Calculated properties

gas-phase dissociative electron attachment e⁻ + HfCp2Me2 → HfCp2Me + CH3⁻; PBE0-D3(BJ)//ωB97X-D3(BJ) (remark: not checked against measurements); thermodynamic threshold (T = 0 K): 2.87 eV